First-principles data

* orthorhombic ZrTiPt2Si2 [Pmc2_1]: DFT-PBEsol (remark: without LO-TO splitting) highest zone-center phonon frequency 429 cm⁻¹